[r²SCAN] Ge3O4 [P42/mbc]: density-of-states mass of conduction electrons = 0.38 mₑ, conduction band effective density of states Nc at 300 K = 5.9e+18 cm⁻³, splitting between the lowest and second-lowest conduction bands = 0.15 eV, hole effective mass = 2.1 mₑ, hole DOS mass mdh = 5.3 mₑ, 300 K effective density of valence-band states NV = 3.1e+20 cm⁻³
[r²SCAN+U shifted to the HSE06 gap] Ca2MnTiO6 [P21/c]: static refractive index n(0) = 2.35, ε∞ = 5.50, n at 589 nm = 2.48, long-wavelength birefringence = 0.010, birefringence at 589 nm = 0.018, Abbe coefficient = 12